Calculated properties

With WC, we obtain for SbTe4 [P4/mcc] (in the unit cell of NbTe4) (remark: doubtful) a near-Fermi-level density of states (DOS, window half-width ≈ 0.2 eV) of 0.693 states/eV per atom.
With PBE, we obtain for SnCo4Mn2Sb [R-3m] a computed E_g of 0.00 eV.